Computed values

distrontium iridium tetroxide [I4/mmm] by r²SCAN -> absorption length at 30.4 nm (TDDFT) 13.9 nm, absorption length at 58.4 nm (TDDFT) 9.3 nm, TD-DFT reflectivity R at λ = 30.4 nm 2.16 %, TD-DFT reflectivity R at λ = 58.4 nm 5.8 %
Mg3SeS2 [Cc] by r²SCAN -> absorption length at 30.4 nm (TDDFT) 438.8 nm, absorption length at 58.4 nm (TDDFT) 31.1 nm, TD-DFT reflectivity R at λ = 30.4 nm 0.08 %, TD-DFT reflectivity R at λ = 58.4 nm 3.2 %
Na3AlP2 [Ibam] by r²SCAN -> absorption length at 30.4 nm (TDDFT) 79.8 nm, absorption length at 58.4 nm (TDDFT) 81.8 nm, TD-DFT reflectivity R at λ = 30.4 nm 0.04 %, TD-DFT reflectivity R at λ = 58.4 nm 1.2 %
FeRhS$_{4}$ [P2$_{1}$/c] by r²SCAN -> absorption length at 30.4 nm (TDDFT) 33.9 nm, absorption length at 58.4 nm (TDDFT) 7.0 nm, TD-DFT reflectivity R at λ = 30.4 nm 0.67 %, TD-DFT reflectivity R at λ = 58.4 nm 30.6 %
MgCr$_{4}$Se$_{8}$ [F$\bar{4}$3m] by r²SCAN -> absorption length at 30.4 nm (TDDFT) 161.3 nm, absorption length at 58.4 nm (TDDFT) 17.9 nm, TD-DFT reflectivity R at λ = 30.4 nm 0.12 %, TD-DFT reflectivity R at λ = 58.4 nm 8.5 %
Zn$_{5}$Se$_{4}$S [R3m] by r²SCAN -> absorption length at 30.4 nm (TDDFT) 55.0 nm, absorption length at 58.4 nm (TDDFT) 19.9 nm, TD-DFT reflectivity R at λ = 30.4 nm 0.19 %, TD-DFT reflectivity R at λ = 58.4 nm 4.6 %
Cu(BF$_{4}$)F [C2/c] by r²SCAN -> absorption length at 30.4 nm (TDDFT) 13.3 nm, absorption length at 58.4 nm (TDDFT) 9.9 nm, TD-DFT reflectivity R at λ = 30.4 nm 1.05 %, TD-DFT reflectivity R at λ = 58.4 nm 4.99 %
NaEuIrH$_{6}$ [F$\bar{4}$3m] by r²SCAN -> absorption length at 30.4 nm (TDDFT) 24.6 nm, absorption length at 58.4 nm (TDDFT) 15.8 nm, TD-DFT reflectivity R at λ = 30.4 nm 0.65 %, TD-DFT reflectivity R at λ = 58.4 nm 2.37 %
UH8C6O6 [P-1, triclinic] by r²SCAN -> absorption length at 30.4 nm (TDDFT) 21.8 nm, absorption length at 58.4 nm (TDDFT) 10.8 nm, TD-DFT reflectivity R at λ = 30.4 nm 0.84 %, TD-DFT reflectivity R at λ = 58.4 nm 5.5 %
Na$_{2}$BaSi$_{2}$O$_{6}$ [P2$_{1}$] by r²SCAN -> absorption length at 30.4 nm (TDDFT) 27.2 nm, absorption length at 58.4 nm (TDDFT) 7.6 nm, TD-DFT reflectivity R at λ = 30.4 nm 0.50 %, TD-DFT reflectivity R at λ = 58.4 nm 8.9 %, optical penetration depth at 30.4 nm divided by that at 58.4 nm 3.6
silicon pyrophosphate [P6$_{3}$/m] by r²SCAN -> absorption length at 30.4 nm (TDDFT) 21.6 nm, absorption length at 58.4 nm (TDDFT) 6.9 nm, TD-DFT reflectivity R at λ = 30.4 nm 0.91 %, TD-DFT reflectivity R at λ = 58.4 nm 12.6 %
MgRu$_{4}$Si$_{3}$ [P4/mmm] by r²SCAN -> absorption length at 30.4 nm (TDDFT) 26.4 nm, absorption length at 58.4 nm (TDDFT) 7.2 nm, TD-DFT reflectivity R at λ = 30.4 nm 0.76 %, TD-DFT reflectivity R at λ = 58.4 nm 26.4 %, optical penetration depth at 30.4 nm divided by that at 58.4 nm 3.7
Tl$_{2}$Mn$_{3}$S$_{6}$ [C2/m] by r²SCAN -> absorption length at 30.4 nm (TDDFT) 31.3 nm, absorption length at 58.4 nm (TDDFT) 14.0 nm, TD-DFT reflectivity R at λ = 30.4 nm 0.28 %, TD-DFT reflectivity R at λ = 58.4 nm 8.6 %
YRh$_{3}$Si$_{2}$ [Imma] by r²SCAN -> absorption length at 30.4 nm (TDDFT) 14.7 nm, absorption length at 58.4 nm (TDDFT) 11.3 nm, TD-DFT reflectivity R at λ = 30.4 nm 1.76 %, TD-DFT reflectivity R at λ = 58.4 nm 9 %, optical penetration depth at 30.4 nm divided by that at 58.4 nm 1.31
Y5BS4 [I4/m] by r²SCAN -> absorption length at 30.4 nm (TDDFT) 18.1 nm, absorption length at 58.4 nm (TDDFT) 25.1 nm, TD-DFT reflectivity R at λ = 30.4 nm 1.77 %, TD-DFT reflectivity R at λ = 58.4 nm 3.98 %
VNi$_{15}$Al$_{4}$ [P4/mmm] by r²SCAN -> absorption length at 30.4 nm (TDDFT) 18.7 nm, absorption length at 58.4 nm (TDDFT) 10.6 nm, TD-DFT reflectivity R at λ = 30.4 nm 0.79 %, TD-DFT reflectivity R at λ = 58.4 nm 9.1 %
CaAl$_{2}$Si$_{2}$ [P$\bar{3}$m1] by r²SCAN -> absorption length at 30.4 nm (TDDFT) 47.4 nm, absorption length at 58.4 nm (TDDFT) 194.1 nm, TD-DFT reflectivity R at λ = 30.4 nm 0.51 %, TD-DFT reflectivity R at λ = 58.4 nm 1.5 %, optical penetration depth at 30.4 nm divided by that at 58.4 nm 0.244
Zr$_{5}$N$_{6}$ [C2/m] by r²SCAN -> absorption length at 30.4 nm (TDDFT) 6.8 nm, absorption length at 58.4 nm (TDDFT) 8.5 nm, TD-DFT reflectivity R at λ = 30.4 nm 7.34 %, TD-DFT reflectivity R at λ = 58.4 nm 16.3 %
IrAl$_{5}$ [I4/mcm] by r²SCAN -> absorption length at 30.4 nm (TDDFT) 57.7 nm, absorption length at 58.4 nm (TDDFT) 37.5 nm, TD-DFT reflectivity R at λ = 30.4 nm 0.27 %, TD-DFT reflectivity R at λ = 58.4 nm 4.5 %
VMo$_{2}$O$_{6}$ [P4$_{2}$/mnm] by r²SCAN -> absorption length at 30.4 nm (TDDFT) 10.5 nm, absorption length at 58.4 nm (TDDFT) 7.2 nm, TD-DFT reflectivity R at λ = 30.4 nm 1.35 %, TD-DFT reflectivity R at λ = 58.4 nm 9.48 %
Hf$_{4}$CN$_{3}$ [R$\bar{3}$m] by r²SCAN -> absorption length at 30.4 nm (TDDFT) 6.2 nm, absorption length at 58.4 nm (TDDFT) 6.7 nm, TD-DFT reflectivity R at λ = 30.4 nm 3.92 %, TD-DFT reflectivity R at λ = 58.4 nm 20.7 %
CaIr$_{3}$B$_{2}$ [P6/mmm] by r²SCAN -> absorption length at 30.4 nm (TDDFT) 14.2 nm, absorption length at 58.4 nm (TDDFT) 5.8 nm, TD-DFT reflectivity R at λ = 30.4 nm 2.26 %, TD-DFT reflectivity R at λ = 58.4 nm 20.0 %
ZnIrF$_{6}$ [R$\bar{3}$] by r²SCAN -> absorption length at 30.4 nm (TDDFT) 12.7 nm, absorption length at 58.4 nm (TDDFT) 9.6 nm, TD-DFT reflectivity R at λ = 30.4 nm 1.18 %, TD-DFT reflectivity R at λ = 58.4 nm 5.3 %
Mg2RhSi [P63/mmc] by r²SCAN -> absorption length at 30.4 nm (TDDFT) 31.7 nm, absorption length at 58.4 nm (TDDFT) 25.5 nm, TD-DFT reflectivity R at λ = 30.4 nm 0.29 %, TD-DFT reflectivity R at λ = 58.4 nm 4.2 %, optical penetration depth at 30.4 nm divided by that at 58.4 nm 1.24
Sr2HoMoO6 [P2_1/c, monoclinic] by r²SCAN -> absorption length at 30.4 nm (TDDFT) 11.4 nm, absorption length at 58.4 nm (TDDFT) 10.8 nm, TD-DFT reflectivity R at λ = 30.4 nm 2.73 %, TD-DFT reflectivity R at λ = 58.4 nm 4.24 %
cobalt monoboride [Pnma] by r²SCAN -> absorption length at 30.4 nm (TDDFT) 20.3 nm, absorption length at 58.4 nm (TDDFT) 5.3 nm, TD-DFT reflectivity R at λ = 30.4 nm 1.59 %, TD-DFT reflectivity R at λ = 58.4 nm 35.8 %
Ga3AlP4 [P-43m] by r²SCAN -> absorption length at 30.4 nm (TDDFT) 98.3 nm, absorption length at 58.4 nm (TDDFT) 37.7 nm, TD-DFT reflectivity R at λ = 30.4 nm 0.13 %, TD-DFT reflectivity R at λ = 58.4 nm 5.5 %
CuCo$_{4}$S$_{8}$ [F$\bar{4}$3m] by r²SCAN -> absorption length at 30.4 nm (TDDFT) 51.4 nm, absorption length at 58.4 nm (TDDFT) 8.6 nm, TD-DFT reflectivity R at λ = 30.4 nm 0.45 %, TD-DFT reflectivity R at λ = 58.4 nm 23.8 %
columbite magnesium niobate by r²SCAN -> absorption length at 30.4 nm (TDDFT) 12.0 nm, absorption length at 58.4 nm (TDDFT) 8.2 nm, TD-DFT reflectivity R at λ = 30.4 nm 1.11 %, TD-DFT reflectivity R at λ = 58.4 nm 8.6 %
LiPtAl$_{2}$ [Fm$\bar{3}$m] by r²SCAN -> absorption length at 30.4 nm (TDDFT) 21.7 nm, absorption length at 58.4 nm (TDDFT) 22.3 nm, TD-DFT reflectivity R at λ = 30.4 nm 0.60 %, TD-DFT reflectivity R at λ = 58.4 nm 7.1 %
B2 HfCo by r²SCAN -> absorption length at 30.4 nm (TDDFT) 7.8 nm, absorption length at 58.4 nm (TDDFT) 15.3 nm, TD-DFT reflectivity R at λ = 30.4 nm 2.7 %, TD-DFT reflectivity R at λ = 58.4 nm 7.6 %
NiCoS$_{4}$ [P2$_{1}$/c] by r²SCAN -> absorption length at 30.4 nm (TDDFT) 48.4 nm, absorption length at 58.4 nm (TDDFT) 8.4 nm, TD-DFT reflectivity R at λ = 30.4 nm 0.48 %, TD-DFT reflectivity R at λ = 58.4 nm 30.1 %